Calculated properties

Crystal	Symmetry	System	Functional	Remark	Result	lab value
BaLuTe2Cl	P4/mmm	-	r²SCAN	-	E$_{f}$ -2.0 eV atom⁻¹	-
Ga$_{2}$PAs	P-3m1	-	EV93	-	N(E) within ~0.4 eV of E$_{F}$ 0.357 states/eV per atom	-
Ni6GaAl5	Cmmm	-	SevenNet-0 (machine-learned potential)	-	shear modulus (VRH average) 32.42 GPa; Hill Young's modulus E$_{H}$ 91.43 GPa; Poisson's ratio (Voigt–Reuss–Hill average) 0.410; longitudinal acoustic velocity (polycrystalline average) 5.777 km s⁻¹; transverse elastic wave velocity in the polycrystal 2.253 km s⁻¹; Debye temperature from elastic constants 331.6 K	-
RhFe$_{3}$	Pmmn	-	PBEsol	doubtful	bulk modulus B 182 GPa	-
CrFeIr$_{2}$	Pmmm	+3% biaxial (001) strain at constant perpendicular cell length	PBEsol	doubtful	magnetic moment 0.5 μB per atom	-
Au4Ga4TeSe7	Pm	-	PBEsol	-	average of the 4 shortest interatomic distances from the Ga site 2.520 Å	-
In$_{4}$AlP$_{2}$Sb$_{3}$	Imm2	-	SOGGA	-	bulk modulus B 54 GPa	-
Hf$_{3}$Zr$_{3}$CoSb$_{2}$	P-62m	-	PBEsol	without LO-TO splitting	top zone-centre optical mode 212 cm⁻¹	-
Ca2MoO5	C2	-	HSE06	-	calculated smallest valence-to-conduction band gap at the same k-point 4.574 eV	-
ZrSnS$_{2}$Se$_{2}$	P3m1	under biaxial strain of +1.2% in the (0001) plane	rev-vdW-DF2	-	m$_{h}$* (harmonic average over directions) 0.604 mₑ; strain energy per atom 2.803 meV/atom; average in-plane normal stress (+ tensile, − compressive) 1.577 GPa	-
BaTiAs$_{2}$O$_{8}$	P-3	-	ωB97X	-	calculated band-gap energy 9.8 eV	-
Nb$_{5}$Mo$_{3}$	P4/mmm	-	SCAN	-	calculated band-gap energy 0.0 eV	-
PtAl	R-3m	-	PBEsol	-	bulk modulus B 192 GPa	-
Ba$_{2}$Co$_{3}$Sb$_{2}$O$_{2}$	I4/mmm	-	PBEsol+DMFT	-	calculated band-gap energy 0.0 eV	-
BaMgAu$_{2}$Zn	F222	F222 ordered phase	PET-OMat-S (machine-learned potential)	-	E$_{f}$ -0.6 eV atom⁻¹	-
Zr$_{6}$C	P-31m	-	HSE06	-	N(E) within ~0.2 eV of E$_{F}$ 0.492 states/eV per atom	-
NiTa$_{2}$O$_{6}$ (nickel tantalate)	P4$_{2}$/mnm	-	r²SCAN	-	density 8.421 g/cc; mean NN distance 1.990 Å; unit-cell parameter a 4.731 Å; cell length c 9.103 Å; average of the 6 shortest interatomic distances from the Ni site 2.076 Å	a = 4.7, c = 9.1 Å (trirutile)
Mn$_{4}$Fe$_{2}$AlGa	Pmmm	-	r²SCAN	-	spin polarisation in the vicinity of the Fermi level 58.24 %; maximum local spin moment 2.700 μB	-
ScBi$_{2}$O$_{4}$Cl	P4/mmm	-	PBEsol	without LO-TO splitting	top zone-centre optical mode 561 cm⁻¹	-
CsKCa$_{2}$Bi$_{2}$	P4mm	-	r²SCAN	-	optical transition energy (median) 3.508 eV	-
MoFeIr$_{2}$	P4/mmm	-	PBEsol	without LO-TO splitting	top zone-centre optical mode 205 cm⁻¹	-
SmCo3B2	P6/mmm	uniaxial strain ε = -1.2% along [0001]	PBEsol	-	mean transverse strain ε$_{trans}$ 0.516 %	-
BaLuP2O8	P-3m1	-	r²SCAN	-	unit-cell parameter a 5.357 Å; cell length c 7.565 Å; density 4.436 g/cc; mean NN distance 1.698 Å; min. O–1NN distance 1.530 Å; longest O bond length in the first coordination shell 1.534 Å	-
AlPSSe3	P1	-	PBEsol+D3(BJ)	-	average electron effective mass 0.75 mₑ	-
ZrP2O6H2	P-3m1	+1.6% biaxial strain in the (0001) plane, other dimensions held	HSE06+BSE	-	E$_{B}$ of the lowest-lying direct exciton 1.160 eV; n(589 nm) with excitonic effects 1.817	-
MgScRhPt	P-42m	-	LAK	-	N(E) within ~0.4 eV of E$_{F}$ 0.334 states/eV per atom	-
CsScTe$_{2}$	P6$_{3}$/mmc	-	r²SCAN	-	softest optical mode frequency at q = 0 (negative if unstable) 29.29 cm⁻¹	-
ZnY$_{2}$Cu$_{2}$	P4/mbm	-	PET-OMat-S (machine-learned potential)	-	E$_{f}$ -0.3 eV atom⁻¹	-
CH$_{4}$N$_{2}$Se	P4/nmm	at a pressure of 2 GPa	PBEsol+D3(BJ)	-	average electron effective mass 0.77 mₑ	-
CuGa$_{2}$PS$_{2}$	I-4m2	uniaxial [001] strain of +4.5%, laterally clamped	AM05	-	average electron effective mass 0.10 mₑ	-
LaCoIr	Imma	at a pressure of 5 GPa	r²SCAN	without LO-TO splitting	top zone-centre optical mode 224 cm⁻¹	-
GdNiO2	R-3m	-	PBEsol	-	E$_{f}$ -2.2 eV atom⁻¹	-